F6MgPdZn in P-31c by HSE06 → calculated direct band gap 4.31 eV
F6Mn3S2Si in C2 by HSE06 → calculated direct band gap 4.20 eV
C10H17N5O5 in P21 by HSE06 → calculated direct band gap 5.42 eV, calculated band gap in the presence of spin-orbit coupling 5.22 eV
Br2Cl6Pu in C2/c by HSE06 → calculated direct band gap 1.57 eV
O4SiSm2Te in Pbcm by HSE06 (remark: 4f levels left out) → calculated direct band gap 2.80 eV, calculated band gap in the presence of spin-orbit coupling 2.72 eV, calculated smallest direct gap including spin–orbit coupling (SOC) 2.72 eV
C16H10O4 in P21/c by HSE06 → calculated direct band gap 2.56 eV, calculated band gap in the presence of spin-orbit coupling 2.54 eV
C8H5CoKO5 in C2/c by r2SCAN+rVV10 → calculated direct band gap 1.48 eV
BiCuO2 in R-3m by HSE06 → calculated direct band gap 2.94 eV, calculated band gap in the presence of spin-orbit coupling 1.25 eV, calculated smallest direct gap including spin–orbit coupling (SOC) 2.50 eV
FHfN in P21/c by GW (G₀W₀@r2SCAN) → calculated direct band gap 4.49 eV, renormalisation factor Z at the valence-band maximum 0.78, spectral weight of the quasiparticle peak at the CBM 0.82, calculated band gap in the presence of spin-orbit coupling 4.02 eV, calculated smallest direct gap including spin–orbit coupling (SOC) 4.47 eV
C15H18N2O in P1 by HSE06 → calculated direct band gap 4.86 eV, calculated band gap in the presence of spin-orbit coupling 4.59 eV
La3Cr2AmV2O12 in P2 by HSE06 → calculated direct band gap 1.99 eV
Br6ClCs2U in R-3 by HSE06 → calculated direct band gap 1.78 eV
K3S10V5 in P1 by HSE06 → calculated direct band gap 0.83 eV
AlAtCaO6 in P-31c by HSE06 → calculated direct band gap 3.13 eV, calculated band gap in the presence of spin-orbit coupling 3.07 eV, calculated smallest direct gap including spin–orbit coupling (SOC) 3.17 eV
BaBr6TlU in P-31c by HSE06 → calculated direct band gap 2.96 eV
KPaVO4 in Imma by HSE06 → calculated direct band gap 2.67 eV, calculated band gap in the presence of spin-orbit coupling 2.57 eV
SrCuGaF6 in C2 by HSE06 → calculated direct band gap 3.07 eV, calculated band gap in the presence of spin-orbit coupling 2.96 eV
FrSbSnTe3 in P21/m by r2SCAN+rVV10 → calculated direct band gap 0.93 eV, calculated band gap in the presence of spin-orbit coupling 0.74 eV, calculated smallest direct gap including spin–orbit coupling (SOC) 0.82 eV
MgSn5Te6 in C2/m by r2SCAN+rVV10 → calculated direct band gap 0.45 eV, calculated band gap in the presence of spin-orbit coupling 0.17 eV
Ce2PrS6Tl3 in C2/m by HSE06 (remark: 4f levels left out) → calculated direct band gap 2.74 eV
TlV(SO4)2 in P-3 by HSE06 → calculated direct band gap 3.44 eV, calculated band gap in the presence of spin-orbit coupling 3.28 eV
B2K2O6Pu in R-3m by HSE06 → calculated direct band gap 2.77 eV
K2SrSnCl6 in R3 by HSE06 → calculated direct band gap 4.65 eV, calculated band gap in the presence of spin-orbit coupling 4.56 eV, calculated smallest direct gap including spin–orbit coupling (SOC) 4.56 eV
GaS in Pnnm by r2SCAN → calculated direct band gap 2.44 eV; vs expt.: GaS (hexagonal layered, P63/mmc): smallest direct gap = 3.1 eV
RbNaMgBr4 in P21/m by HSE06 → calculated direct band gap 5.24 eV, calculated band gap in the presence of spin-orbit coupling 5.16 eV
RbTe4Tm in P4/nbm by r2SCAN+rVV10 (remark: 4f levels left out) → calculated direct band gap 1.19 eV, calculated band gap in the presence of spin-orbit coupling 0.23 eV, calculated smallest direct gap including spin–orbit coupling (SOC) 1.12 eV
AgCr2O6 in P-1 by HSE06 → calculated direct band gap 1.91 eV
CuHgO4Pd in Imma by HSE06 → calculated direct band gap 2.00 eV, calculated band gap in the presence of spin-orbit coupling 1.73 eV
C26H46Si2 in P-1 by HSE06 → calculated direct band gap 6.27 eV, calculated band gap in the presence of spin-orbit coupling 6.25 eV
TlSrSeCl in R3m by HSE06 → calculated direct band gap 3.17 eV, calculated band gap in the presence of spin-orbit coupling 3.00 eV, calculated smallest direct gap including spin–orbit coupling (SOC) 3.01 eV
Bi2HfMgO6 in P21/c by HSE06 → calculated direct band gap 4.14 eV, calculated band gap in the presence of spin-orbit coupling 3.45 eV, calculated smallest direct gap including spin–orbit coupling (SOC) 3.51 eV
BaLaCuTiO6 in Pmma by HSE06 → calculated direct band gap 1.87 eV